tetragonal AuSb₅Sn₄ (I4/mmm, no. 139) by r2SCAN+rVV10 → formation enthalpy 0.02 eV per atom
tetragonal FeIrP₂Sr (I-4m2, no. 119) by r²SCAN → formation enthalpy -0.84 eV per atom
ScFeAl4 (Pmma) by r²SCAN → formation enthalpy -0.34 eV per atom
monoclinic Mo₄V₃W₄ (C2/m, no. 12) by r²SCAN → formation enthalpy -0.09 eV per atom
LaPd2In5 (Immm) by r²SCAN → formation enthalpy -0.59 eV per atom
monoclinic C₈H₂₀N₂O₉ (C2/c, no. 15) by r2SCAN+rVV10 → formation enthalpy -0.68 eV per atom
rhombohedral I₂Sc₂Se (R-3m, no. 166) by r2SCAN+rVV10 → formation enthalpy -1.57 eV per atom
cubic AgNp₃O₁₂Tl₄ (Im-3m, no. 229) by r²SCAN → formation enthalpy -2.11 eV per atom
hexagonal H₂HoI₄La (P-6m2, no. 187) by r2SCAN+rVV10 → formation enthalpy -1.43 eV per atom
orthorhombic Ag₅Sn₂Sr (Immm, no. 71) by r²SCAN → formation enthalpy -0.15 eV per atom
orthorhombic LuNiSn (Pnma, no. 62) by r²SCAN → formation enthalpy -0.66 eV per atom
CsK3ZnBi2 (P63/mmc) by r2SCAN+rVV10 → formation enthalpy -0.49 eV per atom
CrAsO4 (Cmmm) by r2SCAN+U → formation enthalpy -1.81 eV per atom [experiment: CrAsO4 (phase not stated): formation enthalpy -1062.1 kJ/mol, or -1.8347 eV/atom (298.15 K)]
In4Sn2Bi5 (C2/m) by r2SCAN+rVV10 → formation enthalpy 0.07 eV per atom
orthorhombic BaCuSn₂ (Cmcm, no. 63) by r²SCAN → formation enthalpy -0.50 eV per atom
monoclinic K₂NpPbS₄ (P2/m, no. 10) by r2SCAN+rVV10 → formation enthalpy -1.50 eV per atom